First-principles data

Task: estimate the RPBE on r²SCAN geometries result for substitutional In on the Cu site in amorphous Cu50Zr50 (average over sites) (remark: not checked against measurements; a learned potential made the glass; only 1 site gave a value; sites were chosen for an easy hop of the host's atom).
Answer: impurity–vacancy binding energy with a neighboring V_Cu (positive values mean attraction) 0.55 eV